pristine surface of amorphous InGaZnO₄, surface Zn atom (bonded to 3 O, and to Cl of the adsorbate; 1.7 Å below the adsorbate-free surface's top heavy atom) beside reacted Si2Cl6 (split into Cl5Si2 (on O and Zn) and Cl (on Ga)), coverage 0.86 per nm² | PBEsol ΔSCF on r2SCAN+rVV10 geometries (remark: its lab check passed, but had no case like this; one small patch, and a learned potential made the glass; its calibration, in a metal, may not carry over; other products may be lower) | binding energy E_b of the zinc 2p3/2 level with respect to the vacuum level of the surface without adsorbates (calibrated to one measured line): 1027.49 eV